First-principles data

SrZnNiF6 (strontium zinc nickel fluoride) [P-31c, #163], (10-10) surface, outermost layer 4 F, subsurface ZnNi, from the bulk band edges / r²SCAN+U / ionization energy 7.7 eV
kyanite (Al2SiO5), (100) surface, outermost layer O (out of AlO), subsurface Al (out of AlO) and O, from the bulk band edges / HSE06 / ionization energy 9.3 eV
half-Heusler YNiBi(111) surface, outermost layer Bi, subsurface Ni, from the bulk band edges / HSE06 / ionization energy 4.8 eV
CsSeCN [Pnma], (001) surface, ending in Se over Cs, from the bulk band edges / r²SCAN+rVV10 / ionization energy 5.4 eV
Ba4Zr3O10 (barium zirconium oxide) [I4/mmm, #139], (100) surface, outermost layer Ba4Zr3O10, subsurface Ba4Zr3O10, from the bulk band edges / r2SCAN / ionization energy 4.6 eV
Ag2 Al2 S1 Te3(11-1) surface [C2, #5], outermost layer AgAlTe, subsurface S, from the bulk band edges / r²SCAN+rVV10 / ionization energy 5.5 eV
Li4NpO5 (lithium neptunium oxide) [I4/m, #87], (101) surface, outermost layer Li, subsurface O, from the bulk band edges / HSE06 / ionization energy 6.2 eV
filled skutterudite UFe4P12(310) surface, outermost layer 2 P, subsurface U (out of UFe2), P, 2 P and 2 Fe, from the bulk band edges / r2SCAN / ionization energy 4.6 eV
La1 P3 Si1(001) surface [P2_1/c, #14], outermost layer P, subsurface Si, from the bulk band edges / r2SCAN / ionization energy 5.0 eV
Ba-Bi compound Ba5Bi3 [P6_3/mcm, #193], (0001) surface, outermost layer half a plane of Ba, subsurface Ba3Bi3, from the bulk band edges / r²SCAN+rVV10 / ionization energy 2.2 eV
Ta9VO25 (tantalum vanadium oxide) [I-4, #82], (100) surface, outermost layer O, subsurface Ta (out of TaO), O (out of TaO2), half a plane of O, TaO (out of TaO2), O (out of TaO) and O, from the bulk band edges / HSE06 / ionization energy 6.7 eV
ullmannite-type BiIrSe(110) surface, outermost layer half a plane of Se, subsurface Ir, from the bulk band edges / r2SCAN / ionization energy 5.0 eV